{"formula": "CoCsF6", "sg": "No. 12", "xc": "r²SCAN+U", "E_form [eV/atom]": -2.0}
{"formula": "MnTaV2O8", "sg": "Cmmm", "xc": "HSE06", "calculated energy band gap [eV]": 2.0}